α-alumina, Pt_Al, q = 0, S = 1/2, approximately C1 symmetry | PBEsol on HSE06 geometries | net unpaired spin on all aluminum atoms combined: 0.01 electrons | net unpaired spin on all oxygen atoms combined: 0.42 electrons | net unpaired spin on all platinum atoms combined: 0.57 electrons
wurtzite aluminum nitride in P63mc, No. 186, Hf_Al–Hf_Al center, charge state +1, total spin 1/2, point group approx. Cs | PBEsol on HSE06 geometries | net unpaired spin on all aluminum atoms combined: 0.17 electrons | net unpaired spin on all hafnium atoms combined: 0.51 electrons | net unpaired spin on all nitrogen atoms combined: 0.32 electrons